Simulation summary

HfN in Fm3̄m, solute Na atoms, rich limits set by the pure elements or spontaneous vacancies, ignoring other compounds | r2SCAN meta-GGA (remark: this method missed its lab check) | equilibrium activation energy of diffusion by Hf vacancies, from its most stable site (Hf-rich) 5.07 eV | equilibrium activation energy of diffusion by Hf vacancies, from its most stable site (N-rich) 4.19 eV